Computed values

r²SCAN shifted to the HSE06 gap run on Ag2BiSbS4 (space group Imma) finished: refractive index at long wavelengths = 3.89, electronic permittivity = 15.2, refractive index at 589 nm = 4.95, birefringence at long wavelengths = 0.058, birefringence at 589 nm = 0.356, onset of direct absorption at 1 per μm = 1.88 eV
r²SCAN run on Ca2AlSn2 (space group No. 12) finished: mean Bader charge (Ca) = 1.35 e, mean Bader charge (Al) = 0.66 e, mean Bader charge (Sn) = -1.68 e
r²SCAN run on HfZr3 (space group No. 59) finished: interband ε2 (3 eV) = 17, interband ε2 (5 eV) = 8.1
r²SCAN + SOC run on Sr6Te5 (space group No. 12) finished: r2SCAN gap with the coupling = 0.38 eV
r²SCAN run on La3Cu4Al2 (space group No. 12) finished: plasma frequency = 3.19 eV, rms Fermi velocity = 3.31 ×10⁵ m/s, resistivity times mean free path = 17.2 ×10⁻¹⁶ Ω m², lowest plasma frequency = 2.77 eV, highest plasma frequency = 3.49 eV, resistivity times mean free path along best axis = 15.4 ×10⁻¹⁶ Ω m²
r²SCAN+rVV10 shifted to the HSE06 gap run on K3Pb2TaS6 (space group No. 12) finished: refractive index at 589 nm (perpendicular to the ab plane) = 2.57, refractive index at 589 nm (along b) = 4.22, refractive index at 589 nm (along a) = 4.43
r²SCAN+rVV10 shifted to the HSE06 gap run on RbPu2Cl7 (space group No. 65) finished: refractive index at long wavelengths = 1.69, electronic permittivity = 2.86, refractive index at 589 nm = 1.71, birefringence at long wavelengths = 0.028, birefringence at 589 nm = 0.033, Abbe number = 38; vs lab value: RbPu2Cl7 (phase not stated): refractive index 1.8 (at 589 nm)
r²SCAN run on HfTi2Nb (space group P4/mmm) finished: colour CIELAB (L*) = 75, colour CIELAB (a*) = 4, colour CIELAB (b*) = 0.00, colour CIELAB (C*) = 4
r²SCAN run on MoNi4Pd (space group No. 216) finished: volume = 11.8 Å³/atom
r²SCAN run on Zr2VAg (space group P4/mmm) finished: reflectance (450 nm) = 50 %, reflectance (550 nm) = 50 %, reflectance (633 nm) = 55 %, reflectance (650 nm) = 56 %
r²SCAN run on HfFe3P2 (space group No. 12) finished: states at Fermi level with spin-orbit coupling = 0.37 per eV per atom, cohesive energy with spin-orbit coupling = 5.07 eV/atom
r²SCAN run on Sc4RhAgAu2 (space group No. 166) finished: permittivity at 633 nm (ε1) = -3.8, permittivity at 633 nm (ε2) = 6.9
r²SCAN run on Cu6Zn8Ge (space group No. 148) finished: field gradient Vzz (Cu) = -1.62 ×10²¹ V/m², field gradient's asymmetry (Cu) = 0.28, quadrupole coupling size (Cu) = 8.64 MHz, highest NQR line (Cu) = 4.38 MHz, field gradient Vzz (Ge) = 14.3 ×10²¹ V/m², field gradient's asymmetry (Ge) = 0.00
r²SCAN run on V2FePt3 (space group Cmmm) finished: net magnetic moment = 0.00 μB/atom
r²SCAN+U run on Y2BiPuO8 (space group Cmmm) finished: mean Bader basin volume (Y) = 12.5 Å³, mean Bader basin volume (Bi) = 13.0 Å³, mean Bader basin volume (Pu) = 15.4 Å³, mean Bader basin volume (O) = 15.1 Å³
r²SCAN run on Ba2Zr3O8 (space group No. 12) finished: mean Bader basin volume (Ba) = 26.2 Å³, mean Bader basin volume (Zr) = 10.4 Å³, mean Bader basin volume (O) = 16.6 Å³